DFT results

When Ta(HN(CH3)2)(N(CH3)2)4(NH2) adsorbed on N-terminated ε-TaN(10-11) is calculated with rev-vdW-DF2, the shortest bond from adsorbate N to surface Ta is 2.18 Å, the longest Ta-N bond length within the adsorbate is 2.42 Å and the longest C-N bond length within the adsorbate is 1.48 Å.